First-principles data

With mBEEF, we obtain for Ca2N2I (space group C2/c) (remark: doubtful: it includes the strain energy of another functional's geometry) a formation energy of -1.03 eV/atom.
With GGA-PBEsol, we obtain for YLuK$_{2}$F$_{8}$ (space group P4/mmm) a formation energy of -3.67 eV/atom.
Calculations on HfWV$_{2}$C$_{4}$ (space group C2/m) with r²SCAN yield a formation energy of -0.51 eV/atom.
With MACE-MPA-0 (machine-learned potential), we obtain for indium mononitride (space group P6$_{3}$/mmc) a formation energy of 0.41 eV/atom. As measured, InN (P63mc) has a formation enthalpy of -4.8 kcal/mol, or -0.104 eV/atom (298 K).